1. B2 VRu (No. 221), Ca-on-vanadium substitution, 1-in-16 replacement: r2SCAN+SOC density of states within about 0.4 eV of the Fermi level 1.308 states/eV per atom
2. Pb3ZnSTe3 (No. 38): DFT-r2SCAN (remark: doubtful) hole mass (harmonic mean over directions) 0.534 m_e
3. CsO4Br (001) surface (No. 141), slab thickness = 7.4 Å: BLYP electron affinity 3.19 eV
4. KHSe3 (100) surface (No. 2), slab thickness = 6.3 Å: DFT-HSE06 computed band gap 1.98 eV